First-principles data

According to HSE06+D3, Y2Te5 in Cmcm (remark: without scattering by electrons; metallic, and in good metals electrons carry most of the heat; the lattice part leaves out scattering by electrons, so may be too high) has a lattice thermal conductivity along a at 300 K by the Boltzmann equation in HSE06 of 5.51 W/(m K), a lattice thermal conductivity along b at 300 K by the Boltzmann equation in HSE06 of 1.30 W/(m K), a lattice thermal conductivity along c at 300 K by the Boltzmann equation in HSE06 of 5.64 W/(m K), a lattice thermal conductivity in its best direction at 300 K by the Boltzmann equation in HSE06 of 5.64 W/(m K) and a mean lattice thermal conductivity with one isotope of each element at 300 K by the Boltzmann equation in HSE06 of 4.25 W/(m K).

At the r²SCAN level, the (112) surface of Bi2O2S in I4/mmm shows a surface energy of 0.48 J/m².

According to r²SCAN, orthorhombic PdS2 in Pbca has an electron-phonon coupling λ with 0.05 holes per atom in r2SCAN of 0.125, a logarithmic mean energy of the phonons that couple with 0.05 holes per atom in r2SCAN of 7.9 meV, a superconducting temperature by anisotropic theory with 0.05 holes per atom in r2SCAN of 0.0 K and a superconducting temperature with 0.05 holes per atom in r2SCAN of 0.0 K.

According to r²SCAN, orthorhombic CaRhIn4 in Pmma has a net magnetic moment of 0.00 μB per atom.

At the r²SCAN level, permingeatite (Cu3SbSe4) shows a bulk modulus of 65 GPa.

At the r²SCAN level, tetragonal Bi2OSe2 in P4/nmm (temperature: 600, carriers: holes, doping: 19) shows a ratio of the best axis's peak power factor with holes at 600 K by AMSET to the worst axis's at that doping of 142.9, a peak figure of merit with holes at 600 K for an assumed lattice of 0.60, a holes' deformation potential of 2.9 eV and an electronic permittivity, as AMSET was given it of 16.7.

At the r2SCAN+rVV10 level, FeB-type HfSi shows a width of the hyperbolic range of photon energy of 0.00 eV, a chroma C* of 6, a lightness L* of 76, a redness a* of 2, a yellowness b* of 6 and a least plasma energy over polarisations of 2.95 eV.

According to r²SCAN, monoclinic NaInW2O8 in P2/c has a shear modulus of 46 GPa and a Young's modulus of 118 GPa.

According to r²SCAN, monoclinic Mo3MnB4 in Pm has a volume of 10.0 Å³ per atom.

At the r2SCAN+rVV10 level, olivine-type Mg2SnSe4 shows a formation energy of -1.02 eV per atom.

At the r²SCAN level, monoclinic Ca2HoTaO6 in P2_1/c shows a bulk modulus of 157 GPa.

According to r²SCAN, tetragonal Ba2AgTeO6 in I4/m has a density of 6.82 g/cm³, an energy above competing phases of -7 meV/atom and a cohesive energy of 4.51 eV/atom.